First-principles data

GaAlAs₂:C (P-4m2, [C] = 3.4×10²⁰ cm⁻³, 3.12% of Ga sites), ordered alloy supercell, periodic charge-neutral doping, pristine r2SCAN lattice constants, SOC not included by LAK on r²SCAN geometries (remark: not checked against measurements) => conduction band energy at the Γ point with respect to the CBM in the pristine host 0.144 eV, energy of the conduction-band valley at fractional position 0.94 along the Γ→M line relative to the conduction-band minimum, undoped host 0.248 eV
N replacing O near the interface of an amorphous HfO₂ layer on amorphous In₂O₃, within non-crystalline In₂O₃, 0.6 Å from interface no. 1 by TASK (remark: one site in one model; shallow levels aren't counted; includes a wider rearrangement of the stack; a more oxidized form may be more stable) => q(EF = E_VBM), a-In₂O₃ 5 e, stable charge state at the CBM of amorphous In₂O₃ -1 e
reaction Ta(NH2)(Cp)* → Ta(NH2)* + (Cp)* on N-terminated ε-TaN(10-11) by rev-vdW-DF2 (remark: this method missed its lab check; the saddle has no imaginary mode on a rigid slab; the surface itself rearranges) => forward activation barrier from the adsorbed reactant 2.39 eV
bare GaP(110), etch step *GaCl2 + Cl2(g) → *GaCl2-Cl + Cl (on 1 P), where Cl is shared with Ga (Cl2 splitting its Cl-Cl bond; once the site has reacted with 2 Cl2), 1.25 nm² cell by r²SCAN+rVV10 (remark: the molecule first splits at other atoms; the saddle covers only a later part of the step; so low a frequency is only rough) => lower limit of the transition-state imaginary vibrational frequency 79 cm^-1
In on Si's site near the interface of pseudomorphic Si0.75Ge0.25 on Si(001), 2.0 Å into the Si from interface 1, Si coordination 4 by HISS (remark: one site in one model; one charge is only metastable; the same calculation in HSE06 missed its lab check) => 0/-1 CTL relative to the Si₀.₇₅Ge₀.₂₅ VBM -0.04 eV
Pca2₁ Hf₀.₇₅Zr₀.₂₅O₂ with 6.25% Ga on cation sites, compensated by vacancies on 1.56% of O sites, fully relaxed, one Hf₂₃Zr₇Ga₂O₆₃ SQS, uniform shift-across (SA) switching path through Pbcm, O passing through the cation planes by r²SCAN+rVV10 (remark: not checked against measurements) => polarization switching barrier 145.8 meV per formula unit, energy of the switched state relative to the initial state, with the dopant sites unchanged 5.4 meV per formula unit, c-axis spontaneous polarization, half the polarization change on switching 71.0 μC/cm2
reaction NiCp(NO)(g) + 2 SiH3N(CH3)2(g) → NiSi2(s) + CpH(g) + 2 CH3NCH2(g) + H2(g) + NH3(g) + H2O(g) by CCSD(T) with measured sublimation enthalpies and rev-vdW-DF2's formation energy of the solid => heat of reaction at 298 K (ΔH) -2.01 eV
cubic yttrium oxide (space group Ia-3, cubic), germanium substituting for yttrium neighboring an oxygen monovacancy (Ge_Y–V_O), charge +1, on the Y site with 6 O at 2.25 to 2.33 Å, atom: Ge with 3 O at 1.92 to 1.96 Å, part of the defect by PBEsol ΔSCF on r²SCAN geometries (remark: such values missed their lab check) => Ge 2p core-level binding energy shift relative to substitutional Ge on the Y site in charge state +1 -1.23 eV
aluminum nitride (space group P6₃mc, hexagonal), substitutional V on the Al site at a pure-screw threading dislocation (b = c), Burgers vector b = [0001], ξ ∥ [0001], most stable core structure found, defect spacing of 10.0 Å along the dislocation line by HSE06 on r²SCAN geometries (remark: the same calculation in r2SCAN missed its lab check in Si) => binding energy to the dislocation in charge state 0 (positive = attractive) 1.37 eV, binding energy to the dislocation in charge state +2 (positive = attractive) 2.05 eV, binding energy to the dislocation in charge state +1 (positive = attractive) 1.46 eV, binding energy to the dislocation in charge state -1 (positive = attractive) 3.01 eV
In-Ga-Zn oxide (amorphous, 2:1:3 metal atomic ratio), Zn atom (bonded to 4 O; 2.46 Å from the defect) at interstitial H (charge -1; as H on metal; nearest metals Zn at 1.6 Å, In at 1.9 Å, Zn at 2.4 Å, Zn at 2.5 Å and Ga at 2.9 Å) by LAK on r²SCAN geometries (remark: such values missed their lab check; a learned potential made the glass; usually not the lowest form at this charge) => ⁶⁷Zn quadrupolar coupling constant C_Q 14.5 MHz
BHF(a) → BH(a) + F(a) on the Ir(100) facet by RPBE//rev-vdW-DF2 => forward activation barrier from the adsorbed reactant 0.85 eV
ordered Hf₀.₅Zr₀.₅O₂ (space group Pc, monoclinic), lanthanum substituting for zirconium neighboring an interstitial hydrogen atom (La_Zr–Hᵢ), polar orthorhombic phase, Hf and Zr in alternate (001) planes, charge -1, spin 1/2, about C1 symmetry, nucleus: Hf with 7 O at 2.04 to 2.25 Å, 3.46 Å from the atom with the most spin by HSE (remark: hardly checked against measurements for such a metal; this charge is never the stable one; the isotropic part lacks core polarization) => ¹⁷⁷Hf isotropic hyperfine parameter a_iso 11.4 MHz, axial part (A∥ − A_iso)/2 of the ¹⁷⁷Hf hyperfine tensor -0.39 MHz
AlSc (space group Pm-3m, cubic), silver substituting for scandium (Ag_Sc) by RPBE on r²SCAN geometries (remark: not checked against measurements) => Ag impurity formation energy, referenced to bulk Ag and bulk Sc 0.80 eV
GaH(CH₃)₂ + SiH₄ → GaH₂(CH₃) + SiH₃CH₃ TS (ligand exchange, gas phase), on the singlet surface by ωB97X-D3(BJ) => magnitude of the imaginary wavenumber 422 cm^-1, internuclear distance R(Ga–Si) of the additional bond between the two reactant fragments 2.62 Å, MBO of the extra Ga–Si bond between the two reactants 0.32, q_Hirshfeld (first reactant fragment) 0.04 e
bixbyite indium oxide, molybdenum substituting for indium (Mo_In), charge +1, spin 1, on the In site with 6 O at a mean 2.19 Å, about C2 symmetry, nucleus: In with 6 O at 2.11 to 2.24 Å, 3.85 Å from the atom with the most spin, mean of 2 alike by r²SCAN on HSE06 geometries => quadrupolar coupling constant CQ of ¹¹⁵In -134 MHz, net spin within the atom's Voronoi cell 0.001 electrons
InMe3 adsorbed on TiN(111), with a full layer of F in the places of the next N, 1.08 intact molecules per nm² by vdW-DF2 (remark: not checked against measurements; an idealized termination) => ΔE_ads (negative means binding) -0.49 eV
Mg on the Hf sublattice at the 180° domain boundary on (100) in polar orthorhombic Hf₀.₅Zr₀.₅O₂ (Pca2_1, No. 29), reversed tetragonal distortion with in-register polar layers, layered cation order alternating along c, q = -2, site (0, 0, 0) of the nonpolar parent cell, 51 Å² of wall per defect, wall motion via oxygen crossing the cation plane by r²SCAN+rVV10 (remark: not checked against measurements) => energy barrier for moving the defect-free domain wall over the same wall area 0.112 eV
substrate-free Hf₀.₅Zr₀.₅O₂ film with a thickness of 6 cation layers, cut parallel to the (111) plane of the polar Pca21 crystal, polarization along c, alternating Hf and Zr planes, 1×2 surface cell, 2 × (OH⁻ on +P, H⁺ on −P), 2 La on Hf sites and 1 O vacancy per 91 Å² cell, dopants mid-film by PBEsol on r²SCAN+rVV10 geometries (remark: not checked against measurements; sensitive to the arrangement of H; its sign can depend on which middle layer the dopants took) => E_vac offset change vs. undoped film (P+ face minus P− face) 0.01 eV
bare (100) facet of NiO, reaction NiCl2(py)2* + 2 H* (on O) → Ni vacancy holding 2 H + NiCl2(py)2(g) (py = pyridine) at a top Ni atom (originally bonded to 5 O), A = 1.38 nm² per surface cell by RPBE//r²SCAN+rVV10 (remark: not checked against measurements; a structure isn't fully relaxed; another spin state is close in energy) => E_des of the etch product -0.06 eV
gaseous Ni(CH3CH2O)Cp by ωB97M-V//ωB97X-D3(BJ) => ground-state multiplicity 3
TiB2 (space group P6/mmm), Pt on Ti's site by RPBE on r²SCAN geometries (remark: not checked against measurements; may not be converged with the cell's size) => Pt impurity formation energy, referenced to bulk Pt and bulk Ti 5.66 eV
hydroxylated anatase TiO2(001), with 4.7 terminal OH per nm², S atom (in SH; bonded to H, and to Ti of the surface; accepting an H bond from O) of the adsorbed product of the step OH* + H2S → SH* + H2O, coverage 0.78 per nm² by r²SCAN ΔSCF on r²SCAN+rVV10 geometries (remark: its lab check passed, but had no case like this; the real surface's full reconstruction is left out; the product may have lower forms) => S 2p3/2 binding energy (referenced to the vacuum level of the adsorbate-free surface, calibrated to one measured line) 167.43 eV
HfSiO4 (space group I41/amd), Si on Hf's site next to a vacancy of O, charge -2, atom: Hf with 7 O at 2.03 to 2.34 Å, 2.2 Å from the defect by HSE06 ΔSCF on r²SCAN geometries (remark: such values missed their lab check, which had only other elements; the frozen core may make Hf's shifts 10 to 20% too large) => Hf 4f core-electron binding energy shift (ΔCEBE) relative to the pristine lattice -1.27 eV
Ga₂O₃ (amorphous), Ga atom (bonded to 5 O; 3.97 Å from the defect) at an O vacancy holding two H (charge +2; as one H on metal and a hydroxyl; the missing O was bonded to 3 Ga; nearest metals Ga at 1.8 Å, Ga at 1.8 Å, Ga at 2.3 Å, Ga at 2.9 Å and Ga at 3.3 Å) by HSE06 on r²SCAN geometries (remark: such values missed their lab check; a learned potential made the glass) => nuclear quadrupole coupling constant C_Q of ⁷¹Ga 20.0 MHz